Computed values

Sn3SSe5 [R3]; r2SCAN+D3(BJ); frequency of the lowest Γ-point optical mode (negative values denote imaginary frequencies) 64.17 cm^-1
Zr2InAs [Cm]; PBEsol; volume 21.8 Å^3/atom